* CaIn4Sn (space group Cmcm): DFT (r2SCAN) absorption cross section per unit volume of a small sphere in water from 400 to 700 nm 8.6 μm²/μm³, absorption cross section per unit volume of a small sphere in water from 700 to 1350 nm 1.5 μm²/μm³
* BaRuZn2Ga (space group P4/mmm): DFT (r2SCAN) interband part of Im ε(ω) at a photon energy of 3 eV 8.0, interband part of Im ε(ω) at a photon energy of 5 eV 7.7